We ran mBEEF on the (11-20) surface of HfNbCSn [P63mc] (8.1 Å film) (remark: doubtful: it includes the strain energy of another functional's geometry) and found that its surface energy is 1.88 J/m². When the (11-20) surface plane of BaAgZn2 [R3m, No. 160] (11.2 Å thick film) is calculated with hybrid DFT (HSE06) (remark: doubtful: it includes the strain energy of another functional's geometry), the surface energy is 0.65 J/m². When the (110) surface plane of ZrTiCu [I4mm, No. 107] (8.6 Å thick film) is calculated with hybrid DFT (HSE06) (remark: doubtful: it includes the strain energy of another functional's geometry), the surface energy is 2.03 J/m². When the (111) surface plane of L12 NbRh3 (11.1 Å thick film) is calculated with DFT (r2SCAN), the surface energy is 2.54 J/m². We ran MACE-MPA-0 (machine-learned potential) on the (10-10) surface of CaO [P63/mmc] (10.3 Å film) and found that its surface energy is 0.70 J/m². In experiments on CaO (Fm-3m), the mean surface energy is 1.31 J/m² (296 K, total surface energy, heat of solution). We ran PET-OMAD-S (machine-learned potential) on the (110) surface plane of Heusler V3Al (4.2 Å thick film) and found that its surface energy is 2.09 J/m². When the (100) surface plane of IrPTe [Pmn21, No. 31] (9.6 Å thick film) is calculated with TM, the surface energy is 1.58 J/m². When the (110) surface of Ni3Cu [P4/mmm] (5.2 Å film) is calculated with PET-OMat-S (machine-learned potential), the surface energy is 2.26 J/m².